First-principles data

Calculations on a P substitutional on Te in Pt2Bi3Te in P-3, #147 (1 in 6) with AM05 (remark: doubtful) yield a DOS within ~0.4 eV of E_F of 0.498 states/eV per atom. Calculations on NbCrN in P4/nmm, #129 with HSE12s yield a DOS within ~0.4 eV of E_F of 0.319 states/eV per atom. With optB88-vdW, we obtain for Sr2Pd3InGe4 in C222, #21 a DOS within ~0.4 eV of E_F of 0.437 states/eV per atom. Calculations on a Te substitutional on Se in PtBi2Se in R-3m, #166 (1 in 7) with DFT-LDA yield a DOS within ~0.4 eV of E_F of 0.486 states/eV per atom. With r²SCAN, we obtain for Ti2VSi3 in Amm2, #38 a DOS within ~0.4 eV of E_F of 0.594 states/eV per atom. With r²SCAN, we obtain for Mo2TaNb3Al2C6 in Pm a DOS within ~0.4 eV of E_F of 0.349 states/eV per atom and an enthalpy of mixing ΔH_mix from the R3m end members MoNb2AlC3 and MoTa2AlC3 of -4.950 meV atom⁻¹. Calculations on a neutral vacant Mo site in MoNi3 in P63/mmc, #194 (24-atom cell) with MS-PBEl yield a DOS within ~0.4 eV of E_F of 0.836 states/eV per atom. Calculations on a neutral Al vacancy in TiCo2Al2 in I4/mmm (25-atom cell) with GGA-PBEsol yield a DOS within ~0.4 eV of E_F of 0.969 states/eV per atom, an electron spin polarization in an energy window around E_F of -27.05 %, a net magnetic moment of the simulation cell (spin only) of 12.97 μB and a highest spin moment of any atom of 1.389 μB. With r²SCAN, we obtain for a neutral vacant Y site (7-fold site) in Y4RuIr2 in R-3m, #166 (28-atom cell) a DOS within ~0.4 eV of E_F of 0.595 states/eV per atom. With HISS, we obtain for a vanadium substitutional on W in W4MoO12 in I4/mmm, #139 (1 in 8) (remark: doubtful: the cells may differ in a second way, such as a distortion that only some of them made, so their differences needn't come from the stated change) a DOS within ~0.4 eV of E_F of 0.079 states/eV per atom, an electron spin polarization in an energy window around E_F of -0.92 %, a net magnetic moment of the simulation cell (spin only) of 6.704 μB and a highest spin moment of any atom of 1.613 μB. With HSE, we obtain for a Sb substitutional on As (site 1 of 2) in Nb4AsP3 in Cm, #8 (1 in 4) (remark: doubtful: the average over energy may be far from the value at the Fermi level itself, and can even change the other way) a DOS within ~0.4 eV of E_F of 0.163 states/eV per atom. Calculations on CaMg6Zn6 in P6/mmm, #191 with GGA-PBEsol yield a DOS within ~0.4 eV of E_F of 0.319 states/eV per atom. With GGA-PBEsol, we obtain for SnGe in P3m1, #156 a DOS within ~0.4 eV of E_F of 0.142 states/eV per atom. With r²SCAN, we obtain for a Ge substitutional on Sb in YScSb2 in R-3m, #166 (1 in 14) a DOS within ~0.4 eV of E_F of 0.174 states/eV per atom. With r²SCAN, we obtain for a Co substitutional on Cu in La2Cu2O5 in Pbam, #55 (1 in 8) a DOS within ~0.4 eV of E_F of 0.075 states/eV per atom, an electron spin polarization in an energy window around E_F of -12.00 %, a net magnetic moment of the simulation cell (spin only) of 2 μB and a highest spin moment of any atom of 2.279 μB. Calculations on Y2IrNi3As4 in P-4m2 with HISS yield a DOS within ~0.4 eV of E_F of 0.307 states/eV per atom.